- BeHgZn3Se5 (Imm2, No. 44): PET-OMAD-S (machine-learned potential) bulk elastic modulus 62 GPa
- MoIrNi (P21/m, No. 11): HSE06 hybrid DFT bulk elastic modulus 305 GPa
- HgAsSb (P3m1): DFT-LDA bulk elastic modulus 67 GPa
- C6H2Cl2N2O (P212121): rVV10 bulk elastic modulus 14 GPa